Computed values

According to r2SCAN, Ba2NbO4 (barium niobium oxide) in I4/mmm has a site magnetic moment (max.) of 0.26 μ_B, a magnetization of 0.00 T, an absolute spin polarisation at the Fermi level of 0.00 % and an energy change from FM to the most stable non-FM ordering of -10 meV per magnetic atom.

According to r2SCAN+U, double perovskite Nd2CoMnO6 (remark: 4f moments left out) has a site magnetic moment (max.) of 2.76 μ_B, a magnetization of 0.60 T and an energy change from FM to the most stable non-FM ordering of 22 meV per magnetic atom.

At the r2SCAN level, Hf2Sn2C (hafnium tin carbide) in P-3m1 (remark: the magnetic order is undecided) shows a site magnetic moment (max.) of 0.06 μ_B, a magnetization of 0.04 T, an absolute spin polarisation at the Fermi level of 35 % and an energy change from FM to the most stable non-FM ordering of 2 meV per magnetic atom.

At the r2SCAN level, the Zr-Au-Zn compound Zr2AuZn in Pmmn shows a site magnetic moment (max.) of 0.51 μ_B, a magnetization of 0.26 T, an absolute spin polarisation at the Fermi level of 22 % and an energy change from FM to the most stable non-FM ordering of 6.5 meV per magnetic atom.

According to r2SCAN+U, CaV4O8 in Cm has a site magnetic moment (max.) of 1.44 μ_B, a magnetization of 0.00 T and an energy change from FM to the most stable non-FM ordering of -1 meV per magnetic atom.

According to r2SCAN, the Li-Pu-Bi compound LiPuBi in Pnma has a site magnetic moment (max.) of 5.51 μ_B, a magnetization of 0.92 T, an absolute spin polarisation at the Fermi level of 99 % and an energy change from FM to the most stable non-FM ordering of 104 meV per magnetic atom.

At the r2SCAN level, V2Si (vanadium silicide) in Pnma shows a site magnetic moment (max.) of 0.73 μ_B, a magnetization of 0.00 T, an absolute spin polarisation at the Fermi level of 0.00 % and an energy change from FM to the most stable non-FM ordering of -5 meV per magnetic atom.

According to r2SCAN+U, SrV4O10 in P-1 (remark: the magnetic order is undecided) has a site magnetic moment (max.) of 0.66 μ_B, a magnetization of 0.12 T and an energy change from FM to the most stable non-FM ordering of 0.0 meV per magnetic atom.